Simulation summary

| Formula | Symmetry | Case | Theory | Remark | γ_surf [J/m²] |
|---|---|---|---|---|---|
| Pt2LaSrAs2 | P-3m1 | (11-20) surface plane, 4.3-Å-thick slab | AM05 | doubtful: it includes the strain energy of another functional's geometry | 1.02 |
| CuCs5As2 | R-3m | (10-10) surface plane, 8.8-Å-thick slab | PBEsol | - | 0.25 |
| SrZn3 | Pmmn | (100) surface, 4.3 Å film | HSE06 | doubtful: it includes the strain energy of another functional's geometry | 0.77 |
| MoPd2 | Cmcm | (100) surface, 8.2 Å film | PBEsol | - | 2.57 |
| TaAs | P63/mmc | (10-10) surface, 14.4 Å film | r²SCAN | - | 1.60 |
| Rh5Ta4 | I4/mmm | (100) surface plane, 4.2-Å-thick slab | r2SCAN+SOC | doubtful: it includes the strain energy of another functional's geometry | 2.89 |
| CuSnBiTe3 | P21/m | (110) surface, 7.7 Å film | vdW-DF2 | doubtful: it includes the strain energy of another functional's geometry | 0.21 |
| Fe2CoNi3 | Cmmm | (100) surface, 3.5 Å film | r²SCAN | - | 2.54 |
| YGeBi | Cmcm | (001) surface plane, 10.4-Å-thick slab | PBEsol | - | 0.78 |
| Mn3Fe3Co | R3m | (11-20) surface, 6.1 Å film | r²SCAN | not the ground state | 1.94 |
| CaC4O4 | I41/amd | (110) surface plane, 9.7-Å-thick slab | PBEsol+D3(BJ) | doubtful: it includes the strain energy of another functional's geometry | 0.58 |
| PtRu2Ti3 | P4/mmm | (101) surface plane, 11.7-Å-thick slab | vdW-DF3-opt1 | doubtful: it includes the strain energy of another functional's geometry | 2.61 |
| WMoAl2N4 | P3m1 | (11-20) surface, 7.5 Å film | PET-MAD-S 1.6 (machine-learned potential) | - | 1.83 |
| GaInAsSb | P4mm | (110) surface plane, 8.1-Å-thick slab | PBEsol | - | 0.34 |
| BeCs2O2 | C2/m | (010) surface plane, 8.8-Å-thick slab | r²SCAN | - | 0.21 |
| PdTa4 | Fmmm | (010) surface plane, 6.7-Å-thick slab | r2SCAN+SOC | doubtful: it includes the strain energy of another functional's geometry | 2.46 |